Computed values

With r2SCAN+D3(BJ)-ATM, we obtain for Cd<sub>Hg</sub> (site 2 of 3) in Hg<sub>3</sub>Zn<sub>3</sub>SeTe<sub>5</sub> [Pm] (1/6 substitution) a substitutional energy of -0.71 eV. Calculations on the (0001) surface of FeCuO3 [R-3] (13.6 Å film) with LDA+U (remark: not the ground state) yield a largest local spin magnetic moment μ<sub>spin</sub> of 3.497 μ_B. Calculations on W<sub>Nb</sub> (14-fold site) in Ti<sub>2</sub>Nb<sub>5</sub>Mo [I4/mmm] (1/20 substitution) with r²SCAN yield a substitutional energy of 0.02 eV. With MS-PBEl, we obtain for a (010) surface slab of ReFeP (roughly 8 Å in thickness, outermost Fe sites occupied by Ru) a work function φ of 4.86 eV.